Compound	Case	Theory	Remark	Result
pristine W(110)	reaction [C4H7O]* + Mo(NtBu)2(NMe2)2 → NMe2* + [C4H7O]Mo(NtBu)2(NMe2)* (Mo(NtBu)2(NMe2)2 = bis(tert-butylimido)bis(dimethylamido)molybdenum) at a full inhibitor layer of butanal (bound by butanal → C4H7O* + ½ H2; 4.0 per nm²), surface cell area 1.48 nm², p = 10 Pa	transition-state theory on rev-vdW-DF2//r2SCAN+rVV10	not checked against measurements; a higher saddle may lie on the way; the product can fall back, so it assumes a further step that takes 1 s; the top may be a constrained point on the way into the layer; with estimated vibrations	log10 of net reaction events per site per second at 150 °C, disregarding competing reactions -45.7; log10 of net reaction events per site per second at 250 °C, disregarding competing reactions -38.2; log10 of net reaction events per site per second at 350 °C, disregarding competing reactions -33.8
pristine Cu(111)	reaction thiophene → C4H4S* (with its ring open), surface cell area 0.88 nm², p = 10 Pa	transition-state theory on r2SCAN+rVV10	this method missed its lab check on sticking probabilities; the product can fall back, so it assumes a further step that takes 1 s	log10 of net reaction events per site per second at 150 °C, disregarding competing reactions -2.5; log10 of net reaction events per site per second at 250 °C, disregarding competing reactions -4.6; log10 of net reaction events per site per second at 350 °C, disregarding competing reactions -6.0; log10 of net reaction events per site per second at 450 °C, disregarding competing reactions -7.0
a-Si3N4 with an areal density of 4.3 per nm² for NH2 and 4.3 per nm² for NH	reaction [C5H9O2]* + Hf(NMe2)4 → NMe2* + [C5H9O2]Hf(NMe2)3 (Hf(NMe2)4 = tetrakis(dimethylamido)hafnium) at a full inhibitor layer of pivalic acid (bound by tBuCOOH + NH2* → C5H9O2* + NH3; 3.4 per nm²), less one molecule per cell,, surface cell area 1.16 nm², p = 10 Pa	transition-state theory on ωB97M-V//r2SCAN+rVV10	not checked against measurements; from a constrained structure, not a true saddle; its edge-sharing tetrahedra may be unusually reactive; one patch of a glass that a learned potential made; the final products' energy is unknown; the slab has a lower form; with estimated vibrations	log10 of net reaction events per site per second at 150 °C, disregarding competing reactions -39.6; log10 of net reaction events per site per second at 250 °C, disregarding competing reactions -33.3; log10 of net reaction events per site per second at 350 °C, disregarding competing reactions -29.0
TiN(111), with a full layer of F in the places of the next N	reaction Mo(CO)6 → Mo(CO)5* + CO, 0.93 nm² cell, gas at 10 Pa	transition-state theory on r2SCAN+rVV10	this method missed its lab check on sticking probabilities; the saddle may be that of another motion	log10 of net reaction events per site per second at 150 °C, disregarding competing reactions -13.5; log10 of net reaction events per site per second at 250 °C, disregarding competing reactions -10.7; log10 of net reaction events per site per second at 350 °C, disregarding competing reactions -8.7; log10 of net reaction events per site per second at 450 °C, disregarding competing reactions -7.3
amorphous SiO2 with 4.1 OH per nm²	reaction O-H* + Mo(NMe2)4 → O-Mo(NMe2)3* + HNMe2 (Mo(NMe2)4 = tetrakis(dimethylamido)molybdenum), 1.45 nm² cell, gas at 10 Pa	transition-state theory on rev-vdW-DF2//r2SCAN+rVV10	this method missed its lab check on sticking probabilities; a structure isn't fully relaxed; an upper limit; no saddle was found; one patch of a glass that a learned potential made; the slab has a lower form	log10 of net reaction events per site per second at 150 °C, disregarding competing reactions 4.2; log10 of net reaction events per site per second at 250 °C, disregarding competing reactions 4.1; log10 of net reaction events per site per second at 350 °C, disregarding competing reactions 4.1; log10 of net reaction events per site per second at 450 °C, disregarding competing reactions 4.0
amorphous HfO2 with 6.7 OH per nm²	reaction OH* + pyrrole → NC4H4* + H2O, 1.19 nm² cell, gas at 10 Pa	transition-state theory on HSE06-D3(BJ)//r2SCAN+rVV10	r2SCAN+rVV10 missed its lab check on sticking probabilities; an approximate top, which may be no true saddle; one patch of a glass that a learned potential made	log10 of net reaction events per site per second at 150 °C, disregarding competing reactions -2.0; log10 of net reaction events per site per second at 250 °C, disregarding competing reactions -0.8; log10 of net reaction events per site per second at 350 °C, disregarding competing reactions -0.1; log10 of net reaction events per site per second at 450 °C, disregarding competing reactions 0.5
bare Si0.5Ge0.5(100), with buckled dimers (p(2×2))	reaction Si2H6 → SiH2(SiH3)* + H*, 1.22 nm² cell, gas at 10 Pa	transition-state theory on rev-vdW-DF2//r2SCAN+rVV10	this method missed its lab check on sticking probabilities; a lower path may exist; one random arrangement of the alloy; the product can fall back, so it assumes a further step that takes 1 s	log10 of net reaction events per site per second at 150 °C, disregarding competing reactions 2.7; log10 of net reaction events per site per second at 250 °C, disregarding competing reactions 1.8; log10 of net reaction events per site per second at 350 °C, disregarding competing reactions -0.2; log10 of net reaction events per site per second at 450 °C, disregarding competing reactions -1.9
a-Al2O3 with an OH site density of 7.2 sites/nm²	reaction Mo(CO)6 → Mo(CO)5* + CO at a full inhibitor layer of (dimethylamino)trimethylsilane (bound by SiMe3(NMe2) + H* → SiC3H9* + C2H7N; 2.7 per nm²), less one molecule per cell,, surface cell area 1.11 nm², p = 10 Pa	transition-state theory on HSE06-D3(BJ)//r2SCAN+rVV10	not checked against measurements; one patch of a glass that a learned potential made; the slab has a lower form; with estimated vibrations	log10 of net reaction events per site per second at 150 °C, disregarding competing reactions -8.4; log10 of net reaction events per site per second at 250 °C, disregarding competing reactions -7.0; log10 of net reaction events per site per second at 350 °C, disregarding competing reactions -6.1
amorphous Si2N2O with 1.7 NH2, 3.4 OH and 3.4 NH per nm²	reaction N-H* + SnCl4 → N-SnCl3* + HCl, 1.18 nm² cell, gas at 10 Pa	transition-state theory on optB88-vdW//r2SCAN+rVV10	r2SCAN+rVV10 missed its lab check on sticking probabilities; a higher saddle may lie on the way; an upper limit; its edge-sharing tetrahedra may be unusually reactive; one patch of a glass that a learned potential made; the slab has a lower form	log10 of net reaction events per site per second at 150 °C, disregarding competing reactions 2.6; log10 of net reaction events per site per second at 250 °C, disregarding competing reactions 2.5; log10 of net reaction events per site per second at 350 °C, disregarding competing reactions 2.0; log10 of net reaction events per site per second at 450 °C, disregarding competing reactions 1.6
bare Ru(0001)	reaction Hf(NMe2)4 → Hf(NMe2)3* + NMe2* (Hf(NMe2)4 = tetrakis(dimethylamido)hafnium) at a full inhibitor layer of pivalic acid (bound by tBuCOOH → C5H9O2* + ½ H2; 3.8 per nm²), less one molecule per cell,, 1.57 nm² cell, gas at 10 Pa	transition-state theory on r2SCAN+rVV10	not checked against measurements; from a constrained structure, not a true saddle; the final products' energy is unknown; the inhibitors move aside, over an unknown barrier; with estimated vibrations	log10 of net reaction events per site per second at 150 °C, disregarding competing reactions -32.6; log10 of net reaction events per site per second at 250 °C, disregarding competing reactions -27.6; log10 of net reaction events per site per second at 350 °C, disregarding competing reactions -24.2
model native oxide of Cu: Cu2O(100), bridging OH coverage 5.6 per nm²	reaction O-H* + HfCl4 → O-HfCl3* + HCl at a full inhibitor layer of aniline (bound by aniline + OH* → C6H6N* + H2O; 4.2 per nm²), surface cell area 1.43 nm², p = 10 Pa	transition-state theory on optB88-vdW//r2SCAN+rVV10	not checked against measurements; with estimated vibrations	log10 of net reaction events per site per second at 150 °C, disregarding competing reactions -16.8; log10 of net reaction events per site per second at 250 °C, disregarding competing reactions -13.6; log10 of net reaction events per site per second at 350 °C, disregarding competing reactions -11.4
bare Mo(110)	reaction [C6H5N]H* + MoCp2H2 → [C6H5N]MoH(C5H5)2* + H2 (MoCp2H2 = bis(cyclopentadienyl)dihydridomolybdenum) at a full inhibitor layer of aniline (bound by aniline → C6H6N* + ½ H2; 2.6 per nm²), 1.54 nm² cell, gas at 10 Pa	transition-state theory on rev-vdW-DF2//r2SCAN+rVV10	not checked against measurements; from a constrained structure, not a true saddle; the final products' energy is unknown; with estimated vibrations	log10 of net reaction events per site per second at 150 °C, disregarding competing reactions -31.5; log10 of net reaction events per site per second at 250 °C, disregarding competing reactions -25.7; log10 of net reaction events per site per second at 350 °C, disregarding competing reactions -21.8
pristine Co(0001)	reaction Ru(EtCp)2 → Ru(EtCp)* + EtCp* (Ru(EtCp)2 = bis(ethylcyclopentadienyl)ruthenium) at a full inhibitor layer of bis(dimethylamino)dimethylsilane (bound by SiMe2(NMe2)2 → SiC6H17N2* + ½ H2; 0.7 per nm²), surface cell area 1.47 nm², p = 10 Pa	transition-state theory on r2SCAN+rVV10	not checked against measurements; from a constrained structure, not a true saddle; the inhibitors move aside, over an unknown barrier; with estimated vibrations	log10 of net reaction events per site per second at 150 °C, disregarding competing reactions 4.2; log10 of net reaction events per site per second at 250 °C, disregarding competing reactions 4.0; log10 of net reaction events per site per second at 350 °C, disregarding competing reactions 3.5
a-Ta2O5 with an OH site density of 4.7 sites/nm²	reaction O-H* + Ru(EtCp)2 → O-Ru(EtCp)* + EtCpH (Ru(EtCp)2 = bis(ethylcyclopentadienyl)ruthenium), surface cell area 1.27 nm², p = 10 Pa	transition-state theory on rev-vdW-DF2//r2SCAN+rVV10	this method missed its lab check on sticking probabilities; one patch of a glass that a learned potential made; the slab has a lower form	log10 of net reaction events per site per second at 150 °C, disregarding competing reactions -6.9; log10 of net reaction events per site per second at 250 °C, disregarding competing reactions -5.7; log10 of net reaction events per site per second at 350 °C, disregarding competing reactions -5.1; log10 of net reaction events per site per second at 450 °C, disregarding competing reactions -4.7
a-TiO2 with an OH site density of 4.1 sites/nm²	reaction [C6H5N]H* + Hf(NMe2)4 → [C6H5N]Hf(NMe2)3* + HNMe2 (Hf(NMe2)4 = tetrakis(dimethylamido)hafnium) at a full inhibitor layer of aniline (bound by aniline + OH* → C6H6N* + H2O; 2.7 per nm²), less one molecule per cell,, surface cell area 1.46 nm², p = 10 Pa	transition-state theory on rev-vdW-DF2//r2SCAN+rVV10	not checked against measurements; one patch of a glass that a learned potential made; with estimated vibrations	log10 of net reaction events per site per second at 150 °C, disregarding competing reactions -4.9; log10 of net reaction events per site per second at 250 °C, disregarding competing reactions -2.5; log10 of net reaction events per site per second at 350 °C, disregarding competing reactions -3.0
amorphous MoO3 with an OH density of 4.1 nm⁻², as a model of native Mo oxide	reaction O-H* + Mo(cht)(CO)3 → O-Mo(CO)3(cht·H)* (Mo(cht)(CO)3 = tricarbonyl(cycloheptatriene)molybdenum), surface cell area 1.46 nm², p = 10 Pa	transition-state theory on HSE06-D3(BJ)//r2SCAN+rVV10	r2SCAN+rVV10 missed its lab check on sticking probabilities; an electron probably moves on adsorption; its electronic state is in doubt; one patch of a glass that a learned potential made; with estimated vibrations	log10 of net reaction events per site per second at 150 °C, disregarding competing reactions -16.3; log10 of net reaction events per site per second at 250 °C, disregarding competing reactions -13.6; log10 of net reaction events per site per second at 350 °C, disregarding competing reactions -11.8; log10 of net reaction events per site per second at 450 °C, disregarding competing reactions -10.5